Calculated properties

Crystal  Symmetry  Theory  Result
Sc6Ru7Al16  Fm-3m  r2SCAN  interband ε2 (0.5 eV) 51; interband ε2 (0.75 eV) 68; interband ε2 (1 eV) 49; interband ε2 (1.25 eV) 34; interband ε2 (1.5 eV) 22; interband ε2 (2 eV) 12
Pt2AgSi4  R-3m  r2SCAN  interband ε2 (3 eV) 8.2; interband ε2 (5 eV) 9.2
AgIn2Sn  P-3m1  r2SCAN  interband ε2 (0.5 eV) 112; interband ε2 (0.75 eV) 59; interband ε2 (1 eV) 42; interband ε2 (1.25 eV) 48; interband ε2 (1.5 eV) 33; interband ε2 (2 eV) 14
YbCu2Ge2  I4/mmm  r2SCAN  interband ε2 (0.5 eV) 68; interband ε2 (0.75 eV) 63; interband ε2 (1 eV) 24; interband ε2 (1.25 eV) 14; interband ε2 (1.5 eV) 10; interband ε2 (2 eV) 12
Zr4C2BiS  P-6m2  r2SCAN  interband ε2 (3 eV) 9.6; interband ε2 (5 eV) 11
MgCuBi  P63mc  r2SCAN  interband ε2 (3 eV) 18; interband ε2 (5 eV) 7.5
Zr8Co2Zn  C2/m  r2SCAN  interband ε2 (3 eV) 19; interband ε2 (5 eV) 8.2
trigonal dititanium carbide  R-3m  r2SCAN  interband ε2 (0.5 eV) 37; interband ε2 (0.75 eV) 30; interband ε2 (1 eV) 25; interband ε2 (1.25 eV) 24; interband ε2 (1.5 eV) 26; interband ε2 (2 eV) 14
CaPd2AsP  I4/mmm  r2SCAN  interband ε2 (0.5 eV) 71; interband ε2 (0.75 eV) 56; interband ε2 (1 eV) 35; interband ε2 (1.25 eV) 23; interband ε2 (1.5 eV) 19; interband ε2 (2 eV) 11
Y2RuAuAl4  Amm2  r2SCAN  interband ε2 (3 eV) 14; interband ε2 (5 eV) 8.0
PuGa  Immm  r2SCAN  interband ε2 (0.5 eV) 63; interband ε2 (0.75 eV) 50; interband ε2 (1 eV) 43; interband ε2 (1.25 eV) 34; interband ε2 (1.5 eV) 29; interband ε2 (2 eV) 24
CaY2Sc  P4/mmm  r2SCAN  interband ε2 (0.5 eV) 23; interband ε2 (0.75 eV) 40; interband ε2 (1 eV) 42; interband ε2 (1.25 eV) 32; interband ε2 (1.5 eV) 23; interband ε2 (2 eV) 14
MgPd14In  P4/mmm  r2SCAN  interband ε2 (3 eV) 9.7; interband ε2 (5 eV) 5.3
Sr3Pt4Ga2  C2/m  r2SCAN  interband ε2 (0.5 eV) 79; interband ε2 (0.75 eV) 39; interband ε2 (1 eV) 23; interband ε2 (1.25 eV) 19; interband ε2 (1.5 eV) 15; interband ε2 (2 eV) 15
MnRh2Zn  Fm-3m  r2SCAN  interband ε2 (0.5 eV) 70; interband ε2 (0.75 eV) 60; interband ε2 (1 eV) 45; interband ε2 (1.25 eV) 36; interband ε2 (1.5 eV) 22; interband ε2 (2 eV) 22
W3Mo13  Amm2  r2SCAN  interband ε2 (3 eV) 24; interband ε2 (5 eV) 25
Ni2Zn3Ge  Fd-3m  r2SCAN  interband ε2 (3 eV) 14; interband ε2 (5 eV) 9.2
ZrGaAl  P-6m2  r2SCAN  interband ε2 (0.5 eV) 53; interband ε2 (0.75 eV) 42; interband ε2 (1 eV) 31; interband ε2 (1.25 eV) 23; interband ε2 (1.5 eV) 20; interband ε2 (2 eV) 20
Sc6P2OS3  C2/m  r2SCAN  interband ε2 (3 eV) 5.2; interband ε2 (5 eV) 6.9
Sr2Cu2Zn3  C2/m  r2SCAN  interband ε2 (3 eV) 7.4; interband ε2 (5 eV) 3.8
MgPdPtCu  F-43m  r2SCAN  interband ε2 (3 eV) 11; interband ε2 (5 eV) 5.9
La3Co2Si2N3  I4/mmm  r2SCAN  interband ε2 (0.5 eV) 7.3; interband ε2 (0.75 eV) 12; interband ε2 (1 eV) 9.3; interband ε2 (1.25 eV) 4.8; interband ε2 (1.5 eV) 5.6; interband ε2 (2 eV) 9.9
La2Rh3Ir2B4  Fmmm  r2SCAN  interband ε2 (0.5 eV) 30; interband ε2 (0.75 eV) 28; interband ε2 (1 eV) 31; interband ε2 (1.25 eV) 24; interband ε2 (1.5 eV) 24; interband ε2 (2 eV) 19
HfZrCS  P-3m1  r2SCAN  interband ε2 (0.5 eV) 46; interband ε2 (0.75 eV) 40; interband ε2 (1 eV) 36; interband ε2 (1.25 eV) 30; interband ε2 (1.5 eV) 24; interband ε2 (2 eV) 10
HfZrGeC  P-6m2  r2SCAN  interband ε2 (0.5 eV) 41; interband ε2 (0.75 eV) 23; interband ε2 (1 eV) 19; interband ε2 (1.25 eV) 18; interband ε2 (1.5 eV) 18; interband ε2 (2 eV) 20
Sc5HfAl4  P4/mmm  r2SCAN  interband ε2 (3 eV) 15; interband ε2 (5 eV) 6.0
Sc3CS2  C2/m  r2SCAN  interband ε2 (0.5 eV) 2.5; interband ε2 (0.75 eV) 0.89; interband ε2 (1 eV) 0.70; interband ε2 (1.25 eV) 1.3; interband ε2 (1.5 eV) 2.2; interband ε2 (2 eV) 1.7
Pd2RhTe6  C2/m  r2SCAN+rVV10  interband ε2 (0.5 eV) 71; interband ε2 (0.75 eV) 48; interband ε2 (1 eV) 42; interband ε2 (1.25 eV) 36; interband ε2 (1.5 eV) 32; interband ε2 (2 eV) 23
Mg2Ag2Ga  Cmc21  r2SCAN  interband ε2 (3 eV) 9.0; interband ε2 (5 eV) 2.3
PtAuZn  P2/m  r2SCAN  interband ε2 (0.5 eV) 45; interband ε2 (0.75 eV) 34; interband ε2 (1 eV) 24; interband ε2 (1.25 eV) 19; interband ε2 (1.5 eV) 18; interband ε2 (2 eV) 16
Ti2WCo  P4/mmm  r2SCAN  interband ε2 (3 eV) 20; interband ε2 (5 eV) 12
LaAu4In2  I4/mmm  r2SCAN  interband ε2 (3 eV) 11; interband ε2 (5 eV) 5.0